DFT results

Task: estimate the r2SCAN result for Sr2TaNbO7 [Cm].
Answer: shortest distance from Sr to its first shell of neighbours 2.434 Å and longest distance from Sr to its first shell of neighbours 2.554 Å